First-principles data

Formula  Space group  System  Method  Remark  Result
C2H6Hg  P21/c  at 1 GPa  rVV10  doubtful  hole effective mass (harmonic mean over directions) 1.893 m₀
Na2Se5  C2/m  -  r²SCAN+D3(BJ)  -  hole effective mass (harmonic mean over directions) 0.382 m₀
ordered InTe0.5Se0.5  P3m1, no. 156  -  r²SCAN+D3(BJ)  -  hole effective mass (harmonic mean over directions) 0.169 m₀; Voigt–Reuss–Hill shear modulus 14.31 GPa; E_Hill 35.99 GPa; elastic modulus C11 61.38 GPa; elastic modulus C12 19.45 GPa
ordered ZnSe0.2Te0.8  Cm, no. 8  uniaxial strain ε = +3% along [001]  DFT (PBEsol)  -  hole effective mass (harmonic mean over directions) 0.182 m₀; E_strain 5.916 meV per atom; stress along the uniaxial loading direction (positive for tension) 2.447 GPa
ordered Sc0.25Ga0.5Al0.25N  I-4, no. 82  -  r2SCAN meta-GGA  -  hole effective mass (harmonic mean over directions) 2.666 m₀; Voigt–Reuss–Hill shear modulus 80.69 GPa; E_Hill 211.1 GPa; elastic modulus C11 247.6 GPa; elastic modulus C12 148.5 GPa
RbBrF2  R-3m  on the lattice of CsBrF2  MGGAC  doubtful  hole effective mass (harmonic mean over directions) 4.739 m₀
Cd3HgZn4Te8  R3m  -  DFT (PBEsol)  -  hole effective mass (harmonic mean over directions) 0.147 m₀
AgAuSiSSe2  P2_1, no. 4  -  DFT (PBEsol)  doubtful: it relaxed to a cell whose proportions differ from the given one's by over 8%  hole effective mass (harmonic mean over directions) 2.440 m₀; median optical transition energy E_med 4.310 eV
platinum palladium sulfide Pt5PdS12  C2/m, no. 12  uniaxial strain ε = +1.6% along [100]  r²SCAN+D3(BJ)  doubtful  hole effective mass (harmonic mean over directions) 1.635 m₀
PtSn4S8Se2  P3m1, no. 156  -  mBEEF  -  hole effective mass (harmonic mean over directions) 1.587 m₀
K2TiBr4I2  C2/m  at 3 GPa  DFT (PBEsol)  -  hole effective mass (harmonic mean over directions) 0.649 m₀; median optical transition energy E_med 3.145 eV
ordered Si0.5Ge0.5O2  P2_1/c, no. 14  -  r2SCAN meta-GGA  -  hole effective mass (harmonic mean over directions) 1.283 m₀